{"compound": "C5Hf6N2Ti", "space_group": "Cm", "system": "neutral hafnium-site vacancy (site 4 of 6), supercell of 42 atoms", "method": "r²SCAN", "mean density of states in a window of roughly ±0.4 eV centred on EF [states/eV per atom]": 0.236}